When Cd(B) in cubic boron arsenide (space group F-43m) is calculated with r2SCAN meta-GGA (remark: this charge state isn't settled), the net atomic charge of Cd from Bader analysis, defect charge state +1 is 0.35 e.
We ran HSE06 hybrid DFT on the Sn(Ga)-V(Ga) complex in wurtzite gallium nitride (charge 0, spin 1, about Cs symmetry, nucleus: Sn with 4 N at 1.98 to 2.11 Å, part of the defect, 4.62 Å from the atom with the most spin) (remark: the isotropic part lacks core polarization) and found that its smallest-magnitude principal value of the ¹¹⁹Sn hyperfine tensor is 12.8 MHz, its ¹¹⁹Sn hyperfine A-tensor eigenvalue with the second-largest absolute value is 14.8 MHz and its principal ¹¹⁹Sn hyperfine coupling constant of largest magnitude is 15.1 MHz.
When the reaction Mo(CH2CHCH2)Cp(CO)2* → Mo(CH2CHCH2)Cp(CO)* + CO* on Mo(110) precovered with 4.6 O per nm² (1.75 nm² cell) is calculated with RPBE//rev-vdW-DF2 (remark: any barrier to entering the layer is left out), the apparent activation energy relative to the gas-phase reactant is -1.39 eV.
We ran DFT (PBEsol) on the band of the Si-O stretch of OH bonded to Si (mixed with the bend of OH bonded to Si; motion of the slab's own bonds; 10 modes per cell) at the reacting site before the step O-H* + RuCpEt(CO)2 → O-Ru(C5H5)(CO)2* + C2H6 on α-cristobalite SiO2(101) surface with 4.9 single silanol groups per nm² (1.6 nm² surface cell) (remark: such values missed their lab check in r2SCAN+rVV10) and found that its intensity-weighted band centre (harmonic) is 913 cm-1.
We ran r²SCAN+rVV10 on the reaction Hf-O + H2S → Hf-SH + H-O of one molecule with one Hf-O bond in a-HfO2 (attack at the Hf of one HfO5 unit, 2.01 Å bond taken as typical, leaving O shared by 3 Hf at 104° and 137° to this bond) (remark: a learned potential made the glass; other bonds change too; the attacked bond doesn't fully break) and found that its zero-point energy correction to the transition-state energy relative to the free gas and the empty glass is 0.09 eV and its zero-point energy correction to the reaction energy (relative to the free gas and the empty glass) is 0.20 eV.
When the V(Ga)-H(i) complex in monoclinic gallium oxide (4-fold O-coordinated Ga site, mean distance 1.84 Å, total magnetic moment 2 μB for q = +2 and 1 μB for q = +1) is calculated with HSE06 hybrid DFT (remark: the same atoms are lower as another defect; one vibration describes it poorly; such values missed their lab check), the dimensionless Huang–Rhys coupling constant S for the defect relaxing in charge state +2 from its charge +1 geometry is 56, the effective phonon energy ħΩ in charge state +2, along the +2/+1 configuration coordinate is 22 meV, the dimensionless Huang–Rhys coupling constant S for the defect relaxing in charge state +1 from its charge +2 geometry is 79 and the effective phonon energy ħΩ in charge state +1, along the +2/+1 configuration coordinate is 31 meV.
When the gas-phase reaction Ru(C2H5)Cp(CO)2 + Si(NH2)4 → Ru(C2H5)(NH2)(CO)2 + Si(NH2)3(cyclo[CHCHCHCHCH]) (second reactant: a molecular model of an amino group; surface modeled: silicon nitride) is calculated with transition-state theory with Eckart tunneling on PW6B95-D3(BJ)//ωB97X-D3(BJ) (remark: not checked against measurements; in ωB97M-V at 300 °C it's limited by the products' separation, so only an upper bound; another of the model's groups binds in the highest saddle, which may lie too low), the decadic logarithm of the reaction rate constant in cm³ per molecule per second at 100 °C in the high-pressure limit is -42.4, the decadic logarithm of the reaction rate constant in cm³ per molecule per second at 200 °C in the high-pressure limit is -35.0, the decadic logarithm of the reaction rate constant in cm³ per molecule per second at 300 °C in the high-pressure limit is -30.9 and the decadic logarithm of the reaction rate constant in cm³ per molecule per second at 400 °C in the high-pressure limit is -28.7.
We ran one-shot HSE06 on r²SCAN+rVV10 orbitals and geometries on a free-standing (001) film of 8 cation layers cut from polar orthorhombic (Pca21) ZrO2 (polar axis c, 1×2 cell, with 1 × (O²⁻ added on the positive face and O²⁻ taken off on the negative face) per 53 Å² cell) (remark: not checked against measurements; the k-mesh can miss a band edge) and found that its bulk-referenced electron affinity (positive polarization face) is 2.55 eV.
When the band of the umbrella of CH3 bonded to N (6 modes per cell) at the reacting site after the step N-H* + Hf(NMe2)4 → N-Hf(NMe2)3* + HNMe2 on β-Si3N4(10-10) surface terminated with 4.5 NH2 and 4.5 NH per nm² (1.3 nm² surface cell) is calculated with DFT (PBEsol) (remark: not checked against measurements; the product may have lower forms; rough, from few k-points), the integrated IR absorption intensity per cell, summed over both in-plane polarisations is 17 km/mol.
We ran optB88-vdW//rev-vdW-DF2 on atomic Al adsorbed on Al/Ir-terminated IrAl(110) precovered with 9.8 Al per nm² (1.02 nm² cell) (remark: the same calculation in rev-vdW-DF2 missed its lab check on clean surfaces; the search may have missed a lower arrangement of the layer) and found that its formation energy referenced to solid Al is -0.14 eV and its ΔE_ads relative to the clean surface (positive = weaker adsorption) is 0.78 eV.
When Si migration by the vacancy mechanism in HfC (space group Fm-3m) (on Hf's site, paired with a vacancy of Hf) is calculated with PBEsol on r²SCAN geometries (remark: the same calculation in r2SCAN missed its lab check; a lower path may be missing), the Ea for diffusion at constant cv is 2.30 eV.
When an O atom (neighbours Zn at 2.03 Å (which has 5 O), In at 2.14 Å (6 O), Zn at 2.15 Å (4 O), In at 2.19 Å (5 O)) in amorphous indium-zinc oxide (1:2 In:Zn) (defect-free quenched configuration #4, spectral broadening 1 eV, measured ZnO peak used as the energy calibration standard) is calculated with r²SCAN with half a core hole (remark: not checked against measurements; a learned potential made the glass), the cross section at the 1st of 3 maxima in the O K-edge NEXAFS spectrum is 1.00 Mb, the oxygen K-edge photoabsorption cross section at peak 2 of 3 is 1.02 Mb and the O K-edge XANES intensity at the top of peak 3 of 3 (as a cross section) is 0.97 Mb.
When Mo GB diffusion, Σ5 (001) twist boundary in fcc Rh is calculated with r2SCAN meta-GGA (remark: this method missed its lab check), the ΔE_sub of Mo relative to the most stable Mo state there is 0.00 eV, the energy of the Mo–vacancy complex on Rh sites above the most stable Mo configuration there is 1.28 eV and the energy of the Mo interstitial/interstitialcy relative to the lowest-energy Mo configuration there is 1.78 eV.
When thermal ALD of TiSi on Si-terminated TiSi(210) (axes b < c < a) from Ti(C6H6)2, then SiH3Cl (doses: 10 Pa for 2 s then 100 Pa for 10 s, with 5 s purges) is calculated with a mean-field microkinetic model on r²SCAN+rVV10//rev-vdW-DF2 (worse than guessing on published processes) (remark: this model missed its lab check; the model has no sink for the precursor's carbon, so any that stays limits growth; no growth of TiSi, with solid SiC favoured; that may be false, as this functional puts deposition too far uphill), the net per-cycle Si growth at 400 °C is 0.00 atoms/nm² and the net per-cycle Ti growth at 400 °C is 0.00 atoms/nm².
We ran harmonic transition-state theory on optB88-vdW//rev-vdW-DF2 on the reaction TiCpCl3* → Ti(cyclo[CCHCHCHCH])Cl3* + H* on Al-terminated γ-TiAl(110) precovered with 7.3 CH3 per nm² (supercell area of 1.37 nm²) (remark: the same calculation in rev-vdW-DF2 missed its lab check on clean surfaces' barriers; the surface itself rearranges; the layer rearranges into a lower form than its reference; the barrier may be too high, as the path starts above the reactants' lowest state; counts from the reactant's rearranged layer; the top may be too high, as its layer is in a higher form than the reactant's; a lower path, on which other bonds change too, may exist; may be too fast, as any rise to the separated fragments isn't counted) and found that its log10 kf(200 °C) in s⁻¹ is -16.4, its log10 kf(300 °C) in s⁻¹ is -11.5 and its log10 kf(400 °C) in s⁻¹ is -8.0.
We ran rev-vdW-DF2 on an ordered monolayer of the carboxylic acid C11H5F17O2 (R-COOH → RCOO* + H*, R = 1H,1H,2H,2H-perfluorodecyl, H* on a surface anion) on bare (100) surface of MgO (areal density 2.84 nm⁻², 1-molecule supercell) (remark: not checked against measurements) and found that its monolayer formation energy per molecule from the uncoated substrate and the vapor (negative values favorable) is -1.98 eV and its area-normalised energy of reaction between the uncoated substrate and the vapour (negative when exothermic) is -5.6 eV/nm².
We ran harmonic transition-state theory on optB88-vdW//rev-vdW-DF2 on the reaction Al(CH3CH(CH2)CH3)(hfac)* → Al(CH3CH(CH2)CH3)* + hfac* on Al/Cu-terminated θ-CuAl2(101) (hfac: hexafluoroacetylacetonate) (remark: the same calculation in rev-vdW-DF2 missed its lab check on barriers; the surface itself rearranges; the saddle has no imaginary mode on a rigid slab) and found that its log10 of the reverse reaction rate per site in s⁻¹ at unit coverages and 300 °C is 10.2.
When the band of the umbrella of CH3 bonded to C (one mode per cell) at the reacting site after the step Ru(EtCp)2 → C14H17Ru* + H* (Ru(EtCp)2 dissociates at a C-H bond of an ethyl's CH3) on adsorbate-free Ir(111) (1.0 nm² surface cell) is calculated with DFT (PBEsol) (remark: not checked against measurements; the product may have lower forms), the IR intensity per cell from the dynamic dipole normal to the surface is 0.0 km/mol.
We ran PBEsol on r²SCAN geometries on an extra Mn atom in organosilicate glass (SiCOH) with CH2 as a quarter of its bridges (charge 0, mean over cells) (remark: not checked against measurements; the glass is a bond-switching model; a lower path may be missing) and found that its overall barrier to travel 10 Å from the most stable position is 2.05 eV.
When an O atom (bonded to 1 In, 1 Ga and 2 Zn at 1.90 to 2.11 Å) in a-In–Ga–Zn–O with cation ratio In:Ga:Zn = 2:3:1 (quenched sample no. 4, free of defects) is calculated with r2SCAN meta-GGA (remark: such values missed their lab check; a learned potential made the glass), the C_Q(¹⁷O) is -1.95 MHz and the quadrupolar asymmetry is 0.82.
When CO adsorption complex on hydroxylated α-Al2O3(1-102) (4.1 terminal OH/nm², 4.1 bridging OH/nm²) (molecularly adsorbed at 0.82 per nm²) is calculated with rev-vdW-DF2//r²SCAN+rVV10 (remark: not checked against measurements), the adsorption energy (negative if bound) is -0.69 eV.
When the N(O)-Zr(In) complex in c-indium oxide (most favourable atomic arrangement for each defect charge) is calculated with HSE06 hybrid DFT (remark: not checked against measurements), the lowest principal elastic dipole moment at charge 0 (positive sign: defect expands the lattice) is 0.5 eV, the median of the three elastic dipole tensor eigenvalues for the defect with charge 0 (positive when the crystal tends to expand) is 0.8 eV and the maximum eigenvalue of the elastic dipole tensor Pij for q = 0 (positive = expansive) is 1.9 eV.
When a Zn atom (neighbours O at 1.97, 2.03 and 2.14 Å; H at 1.55 Å; nearest metal Ga at 2.90 Å; 1.55 Å from the defect) at interstitial H (charge -1; as H on metal; nearest metals Zn at 1.6 Å, Zn at 2.2 Å, Zn at 2.4 Å, Zn at 2.8 Å and Ga at 2.8 Å) in amorphous gallium-zinc oxide (1:1 Ga:Zn) is calculated with r2SCAN meta-GGA (remark: such values missed their lab check; a learned potential made the glass; usually not the lowest form at this charge; includes a lasting rearrangement of the glass; the sign means little, as η is near 1), the ⁶⁷Zn quadrupole coupling C_Q (eQV_zz/h) is -30.4 MHz and the quadrupolar asymmetry is 0.95.
When NHNH* → 2 NH* on Pt(111) is calculated with harmonic transition-state theory on rev-vdW-DF2 (remark: this method missed its lab check on barriers), the log10 kf(200 °C) in s⁻¹ is -1.1, the log10 kf(300 °C) in s⁻¹ is 1.4, the log10 kf(400 °C) in s⁻¹ is 3.2, the log10 of the reverse reaction rate per site in s⁻¹ at unit coverages and 300 °C is -9.3 and the log10 γ at 300 °C, γ = reaction probability per gas-surface collision is -2.5.